{"formula": "magnesium peroxide", "sg": "Cmcm", "xc": "HSE06+BSE", "ground-state direct-exciton binding energy [eV]": 3.235, "spectral position of the lowest-energy bright exciton [eV]": 4.073}
{"formula": "ScCa2BiO6", "sg": "R3", "xc": "G0W0+BSE", "ground-state direct-exciton binding energy [eV]": 0.918, "spectral position of the lowest-energy bright exciton [eV]": 3.875, "refractive index at λ = 589 nm from the Bethe–Salpeter equation": 2.089}
{"formula": "SrO3", "sg": "Aea2", "case": "on the lattice of CaO3", "xc": "HSE06+BSE", "ground-state direct-exciton binding energy [eV]": 2.234}
{"formula": "LiI", "sg": "P-3m1", "xc": "HSE06+BSE", "ground-state direct-exciton binding energy [eV]": 0.631, "spectral position of the lowest-energy bright exciton [eV]": 4.588, "refractive index at λ = 589 nm from the Bethe–Salpeter equation": 2.009, "measured": "LiI (Fm-3m): refractive index 1.955 (at 589 nm, 298 K)"}
{"formula": "Al2WO6", "sg": "P-31m", "case": "at 10 GPa", "xc": "HSE06+BSE", "ground-state direct-exciton binding energy [eV]": 0.989, "spectral position of the lowest-energy bright exciton [eV]": 3.610, "refractive index at λ = 589 nm from the Bethe–Salpeter equation": 2.306}
{"formula": "AlSbF6", "sg": "C2/m", "xc": "HSE06+BSE", "ground-state direct-exciton binding energy [eV]": 1.240, "spectral position of the lowest-energy bright exciton [eV]": 4.851, "refractive index at λ = 589 nm from the Bethe–Salpeter equation": 1.677}
{"formula": "AlB2N3", "sg": "P6_3mc", "case": "pressure: 12 GPa", "xc": "HSE06+BSE", "ground-state direct-exciton binding energy [eV]": 0.401, "spectral position of the lowest-energy bright exciton [eV]": 6.258, "refractive index at λ = 589 nm from the Bethe–Salpeter equation": 2.172}
{"formula": "NbScSr2O6", "sg": "C2/m", "xc": "HSE06+BSE", "ground-state direct-exciton binding energy [eV]": 0.588, "refractive index at λ = 589 nm from the Bethe–Salpeter equation": 2.280}